crystal & space group & case & method & remark & result \\
\hline
CaIn3Bi2 & C2/c & (100) surface, 10.6 Å film & r²SCAN & doubtful & density of states within about 0.2 eV of the Fermi level 0.405 states/eV per atom \\
La₄PtNiPd₂ & Pmm2 & - & LDA (VWN) & doubtful: it includes the strain energy of another functional's geometry & energy of mixing from La4PtPd3 and La4PtNi3 in the Pmm2 structure 7.263 meV/atom \\
Sr₂MnBiO₆ & C2/m & - & PBEsol+DMFT & - & calculated band gap 0.00 eV \\
BaIrRh₂In₄ (101̄0) surface & R3̄m & 6.5 Å thick layer & HSE & doubtful: it includes the strain energy of another functional's geometry & surface energy 1.17 J/m² \\
Zr2B & C2/m & - & optB88-vdW & - & density of states within about 0.4 eV of the Fermi level 0.775 states/eV per atom \\
pyrite-type GeN₂ (001) surface & Pa3̄ & 11.7 Å thick layer & rev-vdW-DF2 & - & surface energy 1.95 J/m² \\
HP2-silicon disulfide & - & rhodium-for-silicon substitution (Rh_Si) (site 3 of 3), 1/12 substitution & r²SCAN+D3(BJ) & - & net spin moment of the cell 1 μB; largest spin moment on one atom 0.454 μB \\
BaCaZnAs₂ (010) surface & Cmc2₁ & 8.5 Å thick layer & PET-MAD-S 1.6 (machine-learned potential) & - & surface energy 0.70 J/m² \\
TiTaW (112̄0) surface & P3m1 & 4.5 Å thick layer & vdW-DF & - & work function 4.09 eV \\
TaMo10 & C2/m & (100) surface, 11.2 Å film & GGA-PBEsol & - & surface energy 3.60 J/m² \\
InGeGaTe₃ & Fmm2 & - & r²SCAN & doubtful: the k-mesh, or the interpolation on it, may be too coarse & lattice constant a 5.943 Å; lattice constant b 5.970 Å \\
KICl2 & P63/mmc & - & SCAN+rVV10 & doubtful: it includes the strain energy of another functional's geometry & formation energy -1.35 eV per atom \\
ZnSnSb2 & I-42d & Cd substituting for Zn, 1 in 8 & r²SCAN & - & substitution energy 0.17 eV \\
Nb₂W (001) surface & I4/mmm & 14.6 Å thick layer & SG4 & - & surface energy 2.87 J/m² \\
La₂GeBr₂ & P3̄m1 & neutral bromine interstitial (Brᵢ), 35-atom supercell & r²SCAN+D3(BJ) & - & largest shift of a host atom 0.567 Å \\
Ca₂LaCu & P4mm & - & r²SCAN+SOC & - & density of states within about 0.2 eV of the Fermi level 1.189 states/eV per atom; mean Fermi velocity 2.360 10⁵ m/s \\